Compound & Case & Functional & Remark & Result \\
\hline
gaseous CHClBr2⁻ & doublet, in loosely held pieces, anion of: dibromochloromethane & ωB97X-D3(BJ) & - & ZPE correction 0.427 eV; lowest harmonic wavenumber ν̃_min 31 cm⁻¹; highest harmonic frequency 3002 cm⁻¹ \\
gaseous CH2=CMeCOOMe & name: methyl methacrylate & ωB97X-D3(BJ) & - & ZPE correction 3.386 eV \\
gaseous AlCl(NH3)⁺ & doublet, cation of: amminechloroaluminium & ωB97X-D3(BJ) & - & ZPE correction 1.106 eV; lowest harmonic wavenumber ν̃_min 59 cm⁻¹; highest harmonic frequency 3535 cm⁻¹ \\
gaseous CF3OO & name: trifluoromethylperoxyl radical & ωB97X-D3(BJ) & - & ZPE correction 0.563 eV; lowest harmonic wavenumber ν̃_min 119 cm⁻¹; highest harmonic frequency 1330 cm⁻¹ \\
gaseous MnO(OH)2⁻ & quintet, anion of: dihydroxooxomanganese & ωB97X-D3(BJ) & - & ZPE correction 0.767 eV; lowest harmonic wavenumber ν̃_min 128 cm⁻¹; highest harmonic frequency 3899 cm⁻¹ \\
gaseous TaCl4(NMe2)⁻ & doublet, anion of: tetrachloro(dimethylamido)tantalum & ωB97X-D3(BJ) & - & ZPE correction 2.364 eV \\
gaseous MoCp(NH2)⁺ & quartet, cation of: amido(cyclopentadienyl)molybdenum & ωB97X-D3(BJ) & - & ZPE correction 3.001 eV \\
gaseous Ta(NMe2)4⁻ & singlet, anion of: tetrakis(dimethylamido)tantalum & ωB97X-D3(BJ) & the ion is at best metastable & ZPE correction 8.892 eV \\
gaseous Si(OtBu)2 & name: bis(tert-butoxo)silicon & ωB97X-D3(BJ) & - & ZPE correction 6.925 eV \\
gaseous Hf(NH2)2⁻ & doublet, anion of: diamidohafnium & ωB97X-D3(BJ) & more diffuse functions might bind the anion more & ZPE correction 1.247 eV; lowest harmonic wavenumber ν̃_min 94 cm⁻¹; highest harmonic frequency 3648 cm⁻¹ \\
gaseous Pt(CO)3(NH3)⁻ & doublet, in loosely held pieces, anion of: amminetricarbonylplatinum & ωB97X-D3(BJ) & - & ZPE correction 1.594 eV \\
gaseous Ge(CF3)⁺ & singlet, rearranged, cation of: (trifluoromethyl)germanium & ωB97X-D3(BJ) & - & ZPE correction 0.321 eV; lowest harmonic wavenumber ν̃_min 36 cm⁻¹; highest harmonic frequency 1423 cm⁻¹ \\
gaseous SeO(OH)2 & name: dihydroxooxoselenium & ωB97X-D3(BJ) & - & ZPE correction 0.851 eV; lowest harmonic wavenumber ν̃_min 192 cm⁻¹; highest harmonic frequency 3782 cm⁻¹ \\
gaseous AlMe3(SMe2)⁺ & doublet, cation of: (dimethyl sulfide)trimethylaluminium & ωB97X-D3(BJ) & - & ZPE correction 5.000 eV \\
gaseous Bi(OH)2⁺ & singlet, cation of: dihydroxobismuth & ωB97X-D3(BJ) & - & ZPE correction 0.725 eV; lowest harmonic wavenumber ν̃_min 204 cm⁻¹; highest harmonic frequency 3828 cm⁻¹ \\
gaseous CoCp(OH2) & name: aqua(cyclopentadienyl)cobalt & ωB97X-D3(BJ) & - & ZPE correction 2.928 eV \\